Calculated properties

According to one-shot HSE06 on r2SCAN+rVV10 orbitals and geometries, a free-standing (011) film of 8 cation layers cut from polar orthorhombic (Pca21) Hf0.5Zr0.5O2 (polar axis c, Hf and Zr in alternate planes, with 2 × (O replaced by 2 F) on each face per 37 Å² cell) (remark: not checked against measurements; the bare film is only metastable) has a ΔIP vs. bare film (bulk VBM reference, mean of both surfaces) of 3.40 eV.